Computed values

We ran hybrid DFT (HSE06) on Mg_i in zinc-blende BN (uncharged) (remark: from a small supercell, whose images affect the defect strongly) and found that its d(Mg–B) for the 2nd closest B atom is 1.88 Å, its Mg–B stretching force constant for the 2nd nearest B atom is 18.1 eV/Å², its distance from Mg to each of its 3rd to 4th closest B neighbors is 1.93 Å, its spring constant for stretching between magnesium and the 3rd to 4th closest boron atoms is 15.7 eV/Å², its distance from Mg to each of its 4th through 5th closest N neighbors is 1.97 Å and its bond-stretching force constant k between Mg and its 4th through 5th closest N atoms is 7.4 eV/Å².